Relaxed structures from a DFT study of N on O's site near the interface of amorphous HfO2 on amorphous InGaZn4O7

They can include metastable forms and reference structures, such as a clean host or a free molecule. Learned potentials proposed many of the starting structures, and made any amorphous part.

A periodic cell (Ga11Hf40In11NO156Zn44, charge +1), relaxed in r2SCAN:
263
Lattice="11 0 0 0 11 0 0 0 26.5684" pbc="T T T"
O 4.349 8.772 0
O 5.004 2.874 0.078
O 0.014 7.135 0.375
O 3.04 6.532 0.592
O 6.79 8.981 0.818
O 9.743 9.496 0.807
In 1.491 2.533 1.003
Zn 7.401 7.137 1.039
Zn 0.089 10.844 1.113
O 1.912 10.07 1.19
Zn 2.886 8.432 1.341
O 6.216 5.611 1.365
O 5.263 0.039 1.518
Zn 5.93 1.885 1.527
In 8.002 10.519 1.545
O 1.264 4.514 1.583
Zn 4.433 6.041 1.917
Zn 10.2 7.847 2.043
Zn 3.388 0.093 2.088
O 10.882 1.569 2.144
O 7.833 1.447 2.298
Zn 5.584 9.17 2.413
O 2.668 1.851 2.571
O 8.937 4.143 2.688
Zn 6.973 4.443 2.716
O 8.466 7.261 2.733
Ga 9.299 2.376 2.827
O 5.503 3.251 2.806
O 4.244 7.87 2.766
Zn 1.477 5.21 3.328
O 7.058 9.949 3.543
O 3.464 5.479 3.601
O 0.104 6.547 3.62
Zn 1 1.85 3.821
In 3.747 3.247 3.811
O 10.276 9.212 3.861
O 3.971 10.541 3.955
In 9.07 5.728 4.125
Zn 5.764 0.196 4.375
Zn 8.231 8.669 4.383
O 1.738 3.545 4.504
Ga 3.699 7.152 4.468
O 9.933 1.885 4.569
O 2.198 8.346 4.561
O 7.143 4.86 4.67
Ga 0.39 7.987 4.743
Zn 10.106 10.946 4.703
O 1.265 0.286 5.128
O 4.979 2.001 5.083
Ga 2.741 10.035 5.163
Zn 6.329 3.326 5.406
O 8.281 7.204 5.645
O 5.066 7.384 5.654
O 10.034 4.942 5.874
Zn 1.005 4.635 6.011
Zn 9.505 3.065 6.134
Zn 6.523 6.119 6.087
O 8.883 10.393 6.101
O 2.276 6.021 6.394
O 5.998 10.81 6.377
O 0.057 7.93 6.547
Ga 1.142 1.304 6.699
Zn 5.363 8.959 6.734
Zn 4.638 1.242 6.801
O 7.724 2.393 6.75
Ga 7.667 0.478 6.937
O 5.318 4.465 6.851
O 3.314 9.504 6.868
O 0.392 2.937 6.979
In 9.451 6.539 7.317
Zn 10.15 9.53 7.343
O 2.815 1.106 7.455
Zn 3.681 5.235 7.466
Zn 1.922 7.558 7.582
O 0.1 0.218 7.763
O 7.602 5.485 7.938
O 6.333 8.284 8.333
In 6.559 3.59 8.373
O 5.206 1.962 8.531
Ga 2.646 10.39 8.464
O 9.384 8.336 8.737
O 7.693 0.213 8.752
Zn 0.604 3.818 8.773
O 10.623 5.494 8.76
O 2.568 4.066 8.906
O 3.496 6.821 8.868
O 1.478 8.987 8.857
Zn 3.282 2.283 9.227
Zn 4.612 8.296 9.416
Ga 0.223 0.842 9.499
Zn 5.75 0.47 9.602
In 6.702 6.376 9.582
O 4.198 10.19 9.574
In 7.684 9.273 9.78
O 2.024 0.67 9.871
O 10.704 2.515 9.916
O 5.321 4.81 10.015
In 10.914 8.844 10.285
Zn 8.248 1.295 10.434
O 7.343 3.045 10.382
In 3.264 5.411 10.435
O 10.089 10.778 10.424
Ga 10.225 5.82 10.5
O 6.032 7.907 10.837
O 8.371 6.026 10.892
O 4.011 2.031 11.073
O 0.494 7.021 11.09
O 6.886 10.911 11.103
Zn 5.545 3.268 11.326
O 8.873 8.763 11.496
In 3.329 10.91 11.506
Zn 8.365 4.169 11.638
O 10.369 4.464 11.774
Zn 10.754 2.539 11.882
O 1.579 9.699 11.908
O 2.227 4.501 12.082
O 3.67 6.781 12.11
Zn 2.032 7.852 12.152
Zn 9.293 10.527 12.238
O 9.053 1.522 12.312
Zn 2.71 2.583 12.465
Zn 8.184 7.296 12.544
Ga 5.129 7.871 12.503
O 4.649 9.636 12.55
Zn 6.292 10.697 12.935
O 5.094 3.918 13.125
Zn 0.557 5.402 13.067
O 0.966 1.685 13.171
O 3.713 0.85 13.48
Zn 3.481 5.092 13.533
O 6.415 6.95 13.465
Zn 0.969 10.692 13.538
O 8.113 4.007 13.561
O 6.516 1.517 13.799
O 9.479 6.578 13.83
O 1.314 7.127 13.796
Ga 8.244 2.176 13.899
O 10.132 9.908 13.879
Zn 6.386 4.977 14.034
Zn 10.625 8.046 14.325
O 7.047 9.507 14.28
O 2.934 3.137 14.435
Hf 4.801 2.169 14.683
O 10.97 4.214 14.659
Zn 3.972 10.252 14.681
O 4.364 8.284 14.814
O 1.999 9.85 14.996
Hf 1.126 2.658 15.095
O 9.317 1.405 15.186
Hf 9.205 5.131 15.244
O 3.104 5.786 15.319
Hf 2.486 7.708 15.441
Hf 8.625 10.241 15.351
O 7.205 5.818 15.624
Hf 6.377 7.773 15.571
O 5.203 3.765 15.943
O 4.685 0.699 16.102
O 8.342 8.258 16.092
O 8.192 3.617 16.196
O 0.522 7.951 16.167
O 0.913 1.12 16.347
O 7.447 0.418 16.506
O 10.079 9.936 16.657
O 1.995 3.334 16.862
Hf 1.101 10.14 16.936
Hf 3.503 4.678 16.978
O 9.694 5.895 16.994
O 5.261 6.525 17.014
O 5.773 9.065 17.057
Hf 8.727 1.926 17.251
O 2.748 8.712 17.266
Hf 6.64 4.628 17.364
Hf 9.944 7.88 17.459
Hf 5.806 0.02 17.696
O 10.372 3.346 18.005
O 2.91 6.108 18.241
O 10.157 0.939 18.349
Hf 0.998 2.057 18.341
Hf 4.349 7.898 18.29
O 7.317 2.887 18.351
O 4.905 4.216 18.432
O 1.832 0.134 18.554
O 0.09 9.175 18.698
O 7.741 5.763 18.754
O 8.561 8.609 18.871
O 7.55 0.339 18.968
O 0.16 6.427 19.001
Hf 9.689 4.949 19.085
O 4.713 9.89 19.074
O 5.169 1.518 19.262
O 2.234 3.567 19.374
Hf 9.337 10.508 19.574
O 5.632 7.257 19.769
Hf 1.779 5.646 19.962
Hf 4.185 3.295 20.097
Hf 7.678 7.374 20.129
Hf 1.514 9.377 20.104
O 2.922 7.774 20.239
Hf 7.26 2.042 20.363
O 8.694 3.61 20.375
O 0.565 1.504 20.571
Hf 4.637 0.073 20.698
O 0.029 4.452 20.71
N 0.244 0.028 20.868
O 8.998 1.106 20.91
O 9.189 6.358 20.868
O 5.938 3.504 21.111
O 3.554 5.09 21.102
O 2.79 10.507 21.053
O 8.678 9.579 21.347
O 3.609 1.816 21.411
O 6.418 0.518 21.552
Hf 10.012 2.731 21.602
Hf 4.753 7.446 21.612
O 0.372 8.752 21.723
O 5.044 9.418 21.86
O 6.902 7.83 22
O 1.334 6.195 22.083
Hf 1.904 0.952 22.205
Hf 10.289 5.797 22.43
Hf 6.978 9.841 22.64
O 7.9 2.663 22.678
O 5.614 5.952 22.729
Hf 10.1 10.366 22.725
O 1.72 3.364 22.92
Hf 6.504 4.145 22.983
O 10.905 1.303 23.075
Hf 2.941 4.836 23.061
O 10.264 3.971 23.212
O 3.462 7.442 23.216
Hf 1.489 8.055 23.322
O 1.962 10.113 23.307
O 8.206 5.544 23.377
O 8.368 0.087 23.533
O 4.537 3.658 23.705
O 8.584 8.556 23.879
O 10.825 6.997 24.065
Hf 7.111 7.118 24.135
O 2.321 1.338 24.173
O 6.035 9.008 24.395
O 5.679 0.974 24.465
Hf 0.495 2.667 24.628
O 10.842 9.746 24.567
Hf 7.759 1.614 24.664
O 2.403 5.798 24.766
O 7.103 3.673 24.985
Zn 9.026 4.336 24.957
Hf 4.077 2.142 25.059
O 9.517 2.285 25.206
O 5.58 6.287 25.324
O 2.066 8.474 25.262
Hf 1.918 10.563 25.307
Hf 3.848 7.301 25.351
Hf 9.851 8.2 25.482
O 10.854 4.402 25.664
O 2.255 3.284 25.796
O 3.714 0.261 25.945
O 8.289 6.904 25.855
Hf 5.594 10.316 25.994
O 0.734 1.028 26.168
O 7.374 0.398 26.281
Zn 5.898 4.564 26.285
Hf 1.209 5.597 26.465

A periodic cell (Ga11Hf40In11NO156Zn44, charge +3), relaxed in r2SCAN:
263
Lattice="11 0 0 0 11 0 0 0 26.5684" pbc="T T T"
O 3.279 6.544 0.381
O 0.331 7.042 0.476
O 6.627 8.856 0.843
In 1.788 2.394 0.933
O 9.742 9.407 0.997
Zn 0.036 10.898 0.965
Zn 7.457 7.1 1.097
O 6.237 5.598 1.195
O 1.892 10.003 1.179
Zn 6.078 1.806 1.311
Zn 2.892 8.316 1.399
O 1.634 4.384 1.527
In 7.934 10.366 1.648
O 5.312 10.953 1.663
Zn 4.496 5.959 1.898
O 10.944 1.577 2.037
Zn 10.289 7.827 2.222
Zn 3.42 10.98 2.19
O 5.374 3.259 2.337
O 7.853 1.319 2.4
O 2.726 1.726 2.624
O 8.944 4.053 2.646
Zn 6.969 4.318 2.552
Zn 5.56 9.012 2.634
O 8.531 7.168 2.71
Ga 9.348 2.289 2.78
O 4.173 7.752 2.77
Zn 1.515 5.103 3.291
O 3.534 5.368 3.543
O 0.165 6.452 3.604
O 7.082 9.799 3.595
In 3.845 3.2 3.714
Zn 1.023 1.806 3.771
O 10.309 9.099 3.947
O 4.047 10.425 4.01
In 9.053 5.635 4.095
Zn 5.843 0.199 4.303
O 10.02 1.808 4.525
O 1.803 3.481 4.454
O 7.073 4.82 4.503
O 2.207 8.293 4.528
Ga 3.603 6.955 4.596
Zn 8.309 8.699 4.609
Zn 10.211 10.875 4.746
Ga 0.439 7.864 4.787
O 5.114 2.002 4.947
O 1.309 0.219 5.109
Ga 2.765 9.95 5.18
Zn 6.472 3.289 5.427
O 8.306 7.093 5.65
O 5.101 7.348 5.582
O 10.085 4.887 5.83
Zn 1.081 4.599 5.934
Zn 6.531 6.066 6.011
Zn 9.6 2.993 6.105
O 8.912 10.273 6.089
O 2.43 6.03 6.163
O 6.033 10.79 6.317
O 0.121 7.824 6.585
Zn 4.69 1.25 6.698
Ga 1.198 1.271 6.667
O 7.802 2.332 6.699
Zn 5.404 8.927 6.651
O 5.379 4.421 6.789
Ga 7.71 0.413 6.915
O 0.48 2.923 6.93
O 3.306 9.382 6.885
In 9.487 6.466 7.323
O 2.88 1.028 7.386
Zn 3.731 5.19 7.398
Zn 10.251 9.472 7.395
Zn 2.003 7.587 7.523
O 0.066 0.249 7.708
O 7.652 5.407 7.907
O 6.366 8.252 8.254
In 6.584 3.556 8.358
O 5.226 1.933 8.457
Ga 2.659 10.359 8.463
O 7.694 0.189 8.732
Zn 0.634 3.791 8.738
O 3.477 6.799 8.739
O 9.402 8.29 8.742
O 2.611 4.043 8.778
O 10.68 5.475 8.766
O 1.421 9.008 8.818
Zn 3.299 2.252 9.181
Zn 4.631 8.259 9.286
Ga 0.219 0.828 9.468
In 6.742 6.353 9.509
Zn 5.717 0.45 9.573
O 4.19 10.133 9.585
O 2.03 0.652 9.82
In 7.704 9.262 9.752
O 10.753 2.515 9.893
O 5.316 4.818 9.936
In 3.233 5.401 10.327
In 10.927 8.832 10.323
Zn 8.205 1.262 10.432
O 7.344 3.037 10.355
O 10.089 10.766 10.4
Ga 10.247 5.814 10.5
O 6.052 7.907 10.732
O 8.379 6.036 10.861
O 4.016 1.994 11.022
O 0.5 7.012 11.133
O 6.822 10.878 11.079
Zn 5.535 3.253 11.256
O 8.86 8.783 11.501
In 3.315 10.871 11.511
Zn 8.36 4.181 11.614
O 10.367 4.472 11.786
Zn 10.768 2.552 11.852
O 1.54 9.709 11.945
O 2.223 4.459 11.971
O 3.627 6.809 11.959
Zn 9.31 10.535 12.244
O 9.053 1.527 12.254
Ga 5.122 7.847 12.327
Zn 2.006 7.867 12.274
Zn 2.719 2.566 12.455
Zn 8.157 7.303 12.519
O 4.561 9.545 12.662
Zn 6.218 10.677 12.917
O 5.093 3.908 13.034
Zn 0.548 5.447 13.07
O 0.956 1.718 13.177
Zn 3.522 5.13 13.306
O 3.697 0.837 13.441
O 6.323 7.016 13.438
O 8.101 4.038 13.535
Zn 0.941 10.724 13.576
O 6.505 1.508 13.731
Ga 8.214 2.204 13.807
O 9.443 6.646 13.814
O 1.263 7.144 13.901
O 10.076 9.968 13.945
Zn 6.345 4.972 14.009
O 6.996 9.565 14.309
Zn 10.579 8.105 14.374
O 2.943 3.132 14.477
Hf 4.804 2.18 14.621
O 10.971 4.29 14.686
Zn 3.839 10.266 14.788
O 3.214 5.807 15.017
O 9.264 1.47 15.122
Hf 1.09 2.705 15.089
O 1.881 9.945 15.112
Hf 9.194 5.225 15.243
O 4.202 8.383 15.352
Hf 8.554 10.328 15.383
O 7.206 5.877 15.51
Hf 6.396 7.837 15.524
Hf 2.345 7.59 15.698
O 5.263 3.816 15.845
O 4.651 0.769 16.057
O 8.306 8.318 16.13
O 8.176 3.73 16.184
O 0.355 8.053 16.249
O 0.662 1.279 16.399
O 7.453 0.575 16.563
Hf 3.482 4.695 16.681
O 9.888 10.056 16.818
O 1.961 3.391 16.856
O 9.508 5.989 17.047
O 5.494 6.594 17.02
O 5.912 9.221 17.049
Hf 0.935 10.304 16.957
Hf 8.787 2.072 17.154
Hf 6.61 4.786 17.315
O 2.863 6.476 17.369
Hf 9.813 7.973 17.575
O 2.462 8.967 17.564
Hf 5.782 0.127 17.655
Hf 4.396 8.064 18.006
O 10.277 3.447 18.054
O 7.333 2.918 18.329
O 4.781 4.378 18.306
Hf 0.943 2.225 18.43
O 10.029 1.044 18.492
O 1.737 0.326 18.57
O 10.988 9.324 18.805
O 7.619 5.78 18.883
O 0.058 6.435 18.939
O 4.473 10.05 18.9
O 7.346 0.232 19.118
Hf 9.53 5.021 19.12
O 5.095 1.654 19.183
O 8.533 8.632 19.189
O 2.166 3.9 19.326
O 5.701 7.653 19.575
Hf 9.222 10.604 19.606
O 3.162 7.591 19.717
Hf 1.761 9.229 19.722
Hf 4.079 3.429 19.96
Hf 7.12 2.115 20.242
Hf 1.476 5.75 20.166
Hf 7.529 7.351 20.38
Hf 4.463 0.149 20.542
O 0.694 1.946 20.508
O 8.554 3.662 20.565
O 10.885 4.531 20.715
O 8.807 1.176 20.941
O 5.832 3.601 21.023
O 9.161 6.365 20.964
O 1.214 7.739 21.069
O 2.7 10.367 21.098
O 3.403 1.852 21.158
O 3.5 5.165 21.166
Hf 4.513 7.385 21.228
Hf 10.086 2.648 21.447
N 0.396 10.165 21.418
O 9.977 10.059 21.543
O 6.111 0.685 21.552
O 4.924 9.331 21.694
O 6.163 6.327 21.82
Hf 1.746 0.916 22.025
O 7.465 8.508 22.286
O 1.175 5.715 22.362
Hf 10.049 5.607 22.553
O 0.784 9.741 22.748
Hf 6.329 4.472 22.793
Hf 6.348 10.211 22.908
O 10.925 1.278 22.962
O 3.536 7.123 22.996
O 1.808 3.01 23.129
Hf 2.823 4.7 23.08
Hf 1.45 7.718 23.058
O 10.149 3.723 23.207
O 7.324 2.894 23.255
O 7.981 0.222 23.503
O 8.184 5.645 23.491
O 4.571 3.761 23.597
Hf 9.844 10.671 23.743
O 2.659 0.6 23.939
O 10.719 7.082 23.989
Hf 7.37 7.441 24.104
O 5.52 0.487 24.387
O 5.785 8.777 24.529
O 8.739 8.956 24.537
Hf 0.343 2.585 24.63
O 2.356 8.599 24.636
O 2.456 5.847 24.713
Hf 4.008 2.045 24.802
O 5.747 6.087 24.763
Hf 7.583 1.834 24.945
O 9.606 1.446 25.021
Hf 4.024 7.36 25.086
O 0.115 9.85 25.239
O 2.461 3.197 25.649
Zn 9.111 4.95 25.589
Hf 2.209 10.392 25.588
O 10.961 4.329 25.661
Hf 10.114 8.171 25.779
O 8.504 6.817 25.938
O 5.564 2.627 25.982
O 7.911 3.593 25.95
O 0.952 1.085 26.111
Zn 6.168 4.529 26.122
Hf 5.5 10.328 26.196
O 3.735 0.622 26.294
O 7.26 0.391 26.437
O 3.95 9.014 26.376
Hf 1.475 5.486 26.468

A periodic cell (Ga11Hf40In11NO156Zn44, charge +1), relaxed in r2SCAN:
263
Lattice="11 0 0 0 11 0 0 0 26.5684" pbc="T T T"
O 4.971 2.881 0.047
O 4.288 8.828 0.055
O 0.018 7.144 0.315
O 3.012 6.586 0.596
O 9.728 9.503 0.736
O 6.766 8.993 0.803
In 1.465 2.505 0.979
Zn 7.39 7.152 1.033
Zn 0.085 10.84 1.082
O 1.873 10.076 1.263
O 6.205 5.63 1.377
Zn 2.837 8.443 1.393
O 5.22 0.05 1.52
Zn 5.918 1.887 1.493
In 7.99 10.521 1.521
O 1.218 4.496 1.552
Zn 4.417 6.078 1.908
Zn 10.202 7.828 1.996
Zn 3.355 0.089 2.118
O 10.864 1.558 2.123
O 7.822 1.435 2.306
Zn 5.561 9.172 2.405
O 2.647 1.858 2.561
O 8.929 4.135 2.677
Zn 6.962 4.44 2.713
O 8.476 7.257 2.709
Ga 9.289 2.367 2.823
O 5.498 3.241 2.785
O 4.229 7.875 2.795
Zn 1.464 5.192 3.297
O 7.051 9.938 3.529
O 3.45 5.468 3.578
O 0.101 6.546 3.591
Zn 0.989 1.838 3.814
In 3.744 3.242 3.794
O 10.259 9.21 3.848
O 3.965 10.547 3.977
In 9.075 5.717 4.113
Zn 5.769 0.193 4.371
Zn 8.229 8.65 4.353
O 1.729 3.539 4.485
Ga 3.675 7.121 4.49
O 9.933 1.876 4.561
O 2.186 8.338 4.565
O 7.149 4.843 4.667
Ga 0.375 7.985 4.725
Zn 10.097 10.935 4.714
O 1.26 0.278 5.134
O 4.976 1.999 5.079
Ga 2.734 10.021 5.175
Zn 6.333 3.313 5.411
O 8.291 7.191 5.63
O 5.062 7.359 5.658
O 10.046 4.933 5.866
Zn 1.017 4.622 5.995
Zn 9.51 3.054 6.132
Zn 6.534 6.106 6.081
O 8.899 10.386 6.131
O 2.303 6.01 6.355
O 6.005 10.801 6.375
O 0.059 7.912 6.535
Ga 1.144 1.285 6.712
Zn 5.379 8.947 6.709
Zn 4.631 1.227 6.793
O 7.731 2.374 6.759
O 5.332 4.447 6.856
O 3.308 9.475 6.878
Ga 7.671 0.461 6.96
O 0.398 2.923 6.97
In 9.468 6.524 7.314
Zn 10.164 9.506 7.369
O 2.816 1.076 7.474
Zn 3.687 5.209 7.458
Zn 1.93 7.543 7.557
O 0.122 0.188 7.782
O 7.631 5.448 7.92
O 6.354 8.262 8.303
In 6.559 3.556 8.376
O 5.206 1.929 8.529
Ga 2.636 10.356 8.483
O 7.688 0.19 8.779
Zn 0.611 3.799 8.768
O 10.657 5.496 8.774
O 3.492 6.785 8.845
O 9.404 8.303 8.761
O 2.58 4.031 8.891
O 1.475 8.942 8.864
Zn 3.282 2.244 9.241
Zn 4.619 8.258 9.35
Ga 0.228 0.805 9.522
Zn 5.716 0.437 9.615
In 6.728 6.338 9.551
O 4.187 10.136 9.6
In 7.697 9.248 9.786
O 2.03 0.62 9.904
O 10.726 2.489 9.905
O 5.325 4.794 10.011
In 10.953 8.798 10.334
O 7.332 3.025 10.387
In 3.254 5.386 10.422
O 10.112 10.726 10.447
Zn 8.181 1.255 10.476
Ga 10.236 5.795 10.517
O 6.044 7.873 10.781
O 8.374 6.007 10.894
O 4.028 1.977 11.081
O 6.819 10.861 11.124
O 0.482 6.982 11.198
Zn 5.539 3.254 11.338
O 8.855 8.746 11.521
In 3.33 10.833 11.547
Zn 8.362 4.147 11.638
O 10.361 4.428 11.777
Zn 10.736 2.506 11.866
O 1.572 9.625 11.944
O 2.213 4.465 12.053
O 3.67 6.718 12.11
O 9.03 1.49 12.303
Zn 2.057 7.81 12.326
Zn 9.306 10.502 12.257
Zn 2.699 2.547 12.411
Ga 5.155 7.783 12.401
Zn 8.207 7.263 12.561
O 4.584 9.488 12.637
Zn 6.194 10.674 12.961
O 0.969 1.617 13.113
O 5.098 3.906 13.131
Zn 0.553 5.396 13.072
O 3.77 0.731 13.504
Zn 3.459 5.045 13.529
O 6.397 6.969 13.482
O 8.105 3.986 13.558
Zn 0.969 10.638 13.559
O 6.489 1.507 13.788
O 9.509 6.55 13.828
Ga 8.214 2.157 13.897
O 10.117 9.876 13.917
Zn 6.373 4.962 14.04
O 1.368 7.047 13.961
Zn 10.659 8.016 14.343
O 6.972 9.538 14.336
O 2.934 3.041 14.35
O 10.967 4.181 14.64
Hf 4.786 2.144 14.701
Zn 3.914 10.155 14.753
Hf 1.104 2.608 15.022
O 1.964 9.817 15.053
O 9.285 1.382 15.162
Hf 9.205 5.088 15.237
O 4.244 8.24 15.19
O 3.146 5.637 15.328
Hf 8.581 10.291 15.349
O 7.223 5.803 15.579
Hf 6.401 7.781 15.579
Hf 2.45 7.489 15.781
O 5.186 3.723 16.006
O 4.66 0.714 16.15
O 8.344 8.251 16.067
O 8.19 3.601 16.225
O 0.47 8.024 16.213
O 0.757 1.129 16.272
O 7.422 0.499 16.516
O 9.953 10.001 16.731
O 2.027 3.204 16.768
Hf 0.992 10.206 16.839
Hf 3.483 4.565 17.044
O 9.681 5.901 16.969
O 5.476 6.584 17.096
O 5.86 9.149 17.091
Hf 8.715 1.936 17.348
Hf 6.682 4.708 17.389
Hf 9.89 7.899 17.473
O 2.623 8.882 17.562
Hf 5.822 0.118 17.708
O 2.856 6.357 17.801
O 10.4 3.406 18.002
Hf 4.488 7.996 18.228
Hf 1.016 2.13 18.347
O 1.84 0.218 18.444
O 10.216 1.004 18.45
O 7.395 3.011 18.456
O 4.961 4.352 18.471
O 0.061 9.235 18.676
O 7.805 5.851 18.803
O 0.158 6.532 18.905
O 8.554 8.677 18.883
O 7.677 0.503 18.983
O 2.424 3.917 19.071
Hf 9.717 5.009 19.062
O 4.719 9.966 19.074
O 5.176 1.589 19.241
Hf 1.816 9.423 19.641
Hf 9.45 10.48 19.593
Hf 1.827 5.819 19.848
O 5.694 7.378 19.762
Hf 4.24 3.383 20.101
O 3.025 7.725 20.084
Hf 7.723 7.48 20.212
O 0.964 1.976 20.448
O 8.86 3.596 20.433
Hf 7.387 2.094 20.489
O 0.166 4.622 20.619
Hf 4.664 0.165 20.687
O 9.238 6.426 20.899
O 2.801 10.513 20.919
O 9.21 1.061 21.036
O 5.989 3.619 21.05
O 3.541 5.183 21.054
N 0.248 10.368 21.067
O 8.548 9.535 21.344
O 3.62 1.863 21.386
Hf 10.369 2.742 21.423
O 0.523 8.929 21.435
O 6.461 0.503 21.506
Hf 4.732 7.469 21.578
O 4.992 9.459 21.849
Hf 1.872 0.895 22.045
O 1.322 6.419 21.951
O 6.832 7.811 22.075
Hf 10.381 5.782 22.366
O 7.628 2.591 22.7
O 5.442 5.96 22.75
Hf 6.862 9.843 22.687
Hf 9.898 10.462 22.732
O 10.964 1.331 22.962
O 1.692 3.639 22.989
Hf 6.466 4.188 22.997
O 10.2 3.931 23.069
Hf 3.05 4.994 23.06
O 3.404 7.476 23.17
Hf 1.471 8.18 23.232
O 2.062 10.138 23.228
O 8.113 5.556 23.374
O 8.226 0.143 23.552
O 4.518 3.672 23.689
O 10.792 7.087 23.941
O 8.49 8.648 23.928
O 2.297 1.405 24.045
Hf 7.071 7.135 24.183
O 5.896 8.986 24.43
O 10.851 9.761 24.425
O 5.606 0.949 24.459
Hf 0.506 2.732 24.537
Hf 7.68 1.694 24.678
O 2.454 5.844 24.796
Zn 9.011 4.359 24.871
Hf 4.021 2.167 25.021
O 7.074 3.725 25.014
O 9.501 2.318 25.097
O 2.042 8.538 25.197
Hf 1.895 10.623 25.205
Hf 3.829 7.397 25.344
O 5.544 6.324 25.359
Hf 9.854 8.223 25.437
O 10.85 4.491 25.52
O 2.216 3.292 25.79
O 8.305 6.931 25.846
O 3.636 0.306 25.939
Hf 5.529 10.36 26.015
O 0.705 1.034 26.106
O 7.3 0.463 26.304
Zn 5.847 4.587 26.308
Hf 1.223 5.588 26.445
